{"compound": "amorphous GaZnO_x (Ga/Zn = 5/1)", "system": "O atom (bonded to 1 Ga and 2 Zn; 3.78 Å from the defect) at an O vacancy with one H 2.8 Å away (charge -1; as H on metal; the missing O was bonded to 3 Ga; the metals nearest to the vacant site are Ga at 1.5 Å, Ga at 1.6 Å, Ga at 2.3 Å, Ga at 2.9 Å and Ga at 3.1 Å)", "method": "r2SCAN", "remark": "such values missed their lab check; a learned potential made the glass; metals trap two of the electrons", "NQCC C_Q for ¹⁷O [MHz]": 5.01, "electric field gradient asymmetry parameter": 0.59}
{"compound": "amorphous In-Zn oxide (In:Zn = 1:2)", "system": "O atom (bonded to 1 In and 3 Zn; 3.33 Å from the defect) at interstitial H (charge -1; as H on metal; nearest metals In at 1.9 Å, In at 2.0 Å, Zn at 2.8 Å, In at 2.9 Å and Zn at 3.1 Å)", "method": "r2SCAN", "remark": "such values missed their lab check; a learned potential made the glass; usually not the lowest form at this charge; the sign means little, as η is near 1", "NQCC C_Q for ¹⁷O [MHz]": 2.18, "electric field gradient asymmetry parameter": 0.98}
{"compound": "amorphous GaZnO_x (Ga/Zn = 1/1)", "system": "O atom (bonded to 2 Ga and 1 Zn; 2.46 Å from the defect) at interstitial H (charge +1; as a hydroxyl; nearest metals Zn at 2.4 Å, Zn at 2.4 Å, Zn at 2.4 Å, Zn at 2.7 Å and Ga at 2.7 Å)", "method": "LAK on r²SCAN geometries", "remark": "such values missed their lab check; a learned potential made the glass", "NQCC C_Q for ¹⁷O [MHz]": 4.69}
{"compound": "amorphous GaZnO_x (Ga/Zn = 1/5)", "system": "O atom (bonded to 3 Zn; to 4 Zn without the defect; 3.64 Å from the defect) at interstitial H (charge -1; as a hydroxyl; nearest metals Zn at 2.5 Å, Zn at 2.5 Å, Zn at 2.6 Å, Zn at 2.6 Å and Zn at 2.9 Å)", "method": "r2SCAN", "remark": "such values missed their lab check; a learned potential made the glass; it may ionize in a larger cell; metals trap two of the electrons, and in HSE06 such forms are almost never as stable as charge +1; includes a lasting rearrangement of the glass", "NQCC C_Q for ¹⁷O [MHz]": 3.20, "electric field gradient asymmetry parameter": 0.40}
{"compound": "amorphous InZnO_x (In/Zn = 5/1)", "system": "O atom (bonded to 3 In and 1 Zn; 3.93 Å from the defect) at interstitial H (charge -1; as a hydroxyl; nearest metals Zn at 2.4 Å, In at 2.6 Å, In at 2.6 Å, In at 2.7 Å and In at 2.9 Å)", "method": "r2SCAN", "remark": "such values missed their lab check; a learned potential made the glass; metals trap two of the electrons, and in HSE06 such forms are almost never as stable as charge +1; includes a lasting rearrangement of the glass", "NQCC C_Q for ¹⁷O [MHz]": -2.20, "electric field gradient asymmetry parameter": 0.73}
{"compound": "amorphous In-Zn oxide (In:Zn = 2:1)", "system": "O atom (bonded to 2 In and 2 Zn at 1.89 to 2.48 Å), defect-free, quenched sample 3", "method": "r²SCAN with semicore states", "remark": "such values missed their lab check; a learned potential made the glass", "NQCC C_Q for ¹⁷O [MHz]": 1.77}
{"compound": "amorphous In-Ga-Zn oxide (In:Ga:Zn = 3:2:1)", "system": "O atom (bonded to 1 In and 1 Ga; to 2 In and 1 Ga without the defect; 1.68 Å from the defect) at interstitial H (charge +1; as a hydroxyl; nearest metals In at 2.5 Å, Zn at 2.5 Å, Zn at 2.8 Å, In at 2.9 Å and In at 3.0 Å)", "method": "HSE06 on r²SCAN geometries", "remark": "such values missed their lab check; a learned potential made the glass; the sign means little, as η is near 1", "NQCC C_Q for ¹⁷O [MHz]": -3.81}
{"compound": "amorphous InGaZnO4 of low density (5.53 g/cm³)", "system": "O atom (bonded to 2 In and 1 Zn; 3.62 Å from the defect) at an O vacancy (charge 0; the missing O was bonded to 2 In and 2 Ga; nearest metals Ga at 1.8 Å, In at 1.9 Å, Ga at 2.4 Å, In at 2.6 Å and Ga at 3.4 Å)", "method": "LAK on r²SCAN geometries", "remark": "such values missed their lab check; a learned potential made the glass", "NQCC C_Q for ¹⁷O [MHz]": 4.88}